First-principles data

Formula  Space group  Case  Method  Remark  Result
tetragonal NaFeP  P4/nmm, tetragonal  -  HSEsol  -  calculated band gap 0.00 eV
TaIr  Pmma  In substituting for Ta (site 1 of 2), 1 in 12  PET-OMat-S (machine-learned potential)  -  substitution energy 1.33 eV
wurtzite manganese(II) selenide  -  (10-10) face, 7.2 Å thick  DFT (r2SCAN)  not the ground state  ionization energy 4.79 eV
scheelite lutetium orthovanadate  -  Ge_O center, 1-in-16 replacement  PBEsol+DMFT  -  largest lasting moment of a d shell in the paramagnet 1.948 μB; largest instantaneous moment of a d shell 2.205 μB